DFT results

formula  theory  remark  maximum binding energy over all sites, relative to the free atom (positive = bound) [eV]  energy of the transition state for crossing the sheet, with the free atom as zero [eV]  energy at the most stable site relative to bulk Ni [eV]  relative energy of the pass-through transition state (zero: Ni atom in its bulk) [eV]
one Ni atom on free-standing pristine monolayer 1H-TaS2  rev-vdW-DF2  the same calculation in r2SCAN+rVV10 missed its lab check  4.31  -1.65  0.57  3.23